Formula & Symmetry & Method & D_calc [g/cc] & Energy relative to competing phases [meV atom⁻¹] & Cohesion energy [eV per atom] & DOS(E_F) [per eV per atom] \\
\hline
orthorhombic CoMnP₂ & Pmc2₁, orthorhombic & DFT-r2SCAN & 6.25 & 55 & 4.21 & 0.41 \\